{"formula": "bixbyite In2O3", "sg": "Ia-3", "case": "Ti on In's site next to interstitial O, charge +1, C1 symmetry, local vibrational mode: the only one, mainly a stretch of O-O", "xc": "r²SCAN", "remark": "its lab check passed, but had no case like this", "harmonic ¹⁶O → ¹⁸O isotope shift for the defect O atom [cm-1]": -24.9, "harmonic ¹⁶O → ¹⁸O isotope shift for an O atom 1.46 Å from the defect O atom [cm-1]": -26.0}
{"formula": "cubic C", "sg": "Fd-3m", "case": "magnesium–boron defect pair (MgC–BC), charge 0, Cs but nearly C3v symmetry, local vibrational mode: the highest of 2, mainly a stretch of C-B", "xc": "r²SCAN", "Δω_harm (¹¹B→¹⁰B at defect B) [cm-1]": 23.8, "harmonic wavenumber shift on replacing ¹²C with ¹³C at a neighboring site 1.51 Å from the defect B atom [cm-1]": -14.7}
{"formula": "cubic Y2O3", "sg": "Ia-3", "case": "F on O's site next to Si on Y's site, charge -2, C1 symmetry, local vibrational mode: the 2nd highest of 2 found about its light atoms, mainly a stretch of O-Si", "xc": "r²SCAN", "remark": "its lab check passed, but had no case like this; the structure may be metastable in r2SCAN; may lie within the host's longitudinal optical band", "²⁸Si→³⁰Si isotope shift of the harmonic frequency for the defect's Si atom [cm-1]": -2.8}
{"formula": "rhombohedral AlLaO3", "case": "hydrogen–magnesium defect pair (H_{i}–Mg_{Al}), charge -2, C1 symmetry, local vibrational mode: the highest of 3", "xc": "r²SCAN", "remark": "may depend on the cell's size and k-points", "harmonic frequency shift on replacing the defect's hydrogen with deuterium [cm-1]": -534.6, "harmonic H/D frequency ratio with the defect's H replaced by D": 1.407}